Computed values

compound	method	energy change from the start [eV]
Si: the Si(001) surface with 1 B, 4 P and 1 H added, structure 2eda7d	PBEsol	-3.00